Computed values

crystal & space group & theory & remark & ΔH$_{f}$ [eV per atom] & experiment \\
\hline
Cr$_{3}$FeS$_{8}$ & R$\bar{3}$, rhombohedral & MACE-MPA-0 (machine-learned potential) & - & -0.46 & - \\
ordered Pt$_{2}$Ge$_{0.5}$Si$_{0.5}$ & P$\bar{6}$m2, hexagonal & r2SCAN+rVV10 & - & -0.31 & - \\
BeLi$_{2}$SiO$_{4}$ & Pc, monoclinic & DFT (PBEsol) & - & -2.70 & - \\
Al$_{4}$CdMgO$_{8}$ & F$\bar{4}$3m, cubic & r2SCAN+rVV10 & doubtful: it includes the strain energy of another functional's geometry & -3.06 & - \\
AgCo & P$\bar{6}$m2, hexagonal & SevenNet-l3i5 (machine-learned potential) & - & 0.47 & - \\
MoTaN & I$\bar{4}$m2, tetragonal & rSCAN & doubtful: it includes the strain energy of another functional's geometry & -0.75 & - \\
In$_{4}$Au & Ccce, orthorhombic & DFT (PBEsol) & - & -0.12 & - \\
Cd$_{3}$Ag$_{2}$Au$_{3}$Pd$_{4}$ & P$\bar{3}$m1, trigonal & PET-OMat-S (machine-learned potential) & - & -0.23 & - \\
Co$_{6}$WTa & P$\bar{6}$m2, hexagonal & DFT (LDA) & doubtful: it includes the strain energy of another functional's geometry & -0.27 & - \\
NiPtGeSi & Pmn2$_{1}$, orthorhombic & DFT (PBE) & - & -0.46 & - \\
Cu$_{3}$CdS$_{2}$Se$_{2}$ & P3m1, trigonal & SCAN & doubtful: it includes the strain energy of another functional's geometry & -0.29 & - \\
SnPbZrBa$_{3}$O$_{9}$ & Amm2, orthorhombic & DFT (PBEsol) & doubtful: it includes the strain energy of another functional's geometry & -2.51 & - \\
AlB$_{3}$N$_{3}$P & P$\bar{6}$m2, hexagonal & rev-vdW-DF2 & - & 1.37 & - \\
Al$_{3}$YN$_{4}$ & Cm, monoclinic & DFT (r2SCAN) & doubtful: it includes the strain energy of another functional's geometry & -1.50 & - \\
ScSb$_{3}$Se$_{4}$Te$_{2}$ & R3m, rhombohedral & DFT (LDA) & doubtful: it includes the strain energy of another functional's geometry & -0.56 & - \\
ordered Mo$_{0.5}$W$_{0.5}$Co$_{3}$ & P$\bar{6}$m2, hexagonal & PET-OMat-S (machine-learned potential) & - & -0.08 & - \\
Co2NiCu & R3m & PET-OMat-S (machine-learned potential) & - & 0.04 & - \\
VTi$_{11}$O$_{24}$ & Pmm2, orthorhombic & DFT (PBE) & - & -2.93 & - \\
NbSi7C8 & P3m1 & DFT (PBEsol) & - & -0.16 & - \\
Co$_{8}$MoNb$_{2}$Ti & P$\bar{4}$m2, tetragonal & PET-OMat-S (machine-learned potential) & - & -0.15 & - \\
Au2BrI & Amm2 & PBEsol+D3(BJ) & doubtful: it includes the strain energy of another functional's geometry & -0.12 & - \\
Cr$_{3}$TiN$_{4}$ & Pm$\bar{3}$m, cubic & DFT (PBEsol) & not the ground state & -0.88 & - \\
rock-salt ScN & Fm-3m & DFT (PBE) & - & -1.92 & formation enthalpy -75 kcal/mol (298 K) \\
TiCa$_{2}$GeN$_{4}$ & I$\bar{4}$, tetragonal & DFT (PBEsol) & - & -1.09 & - \\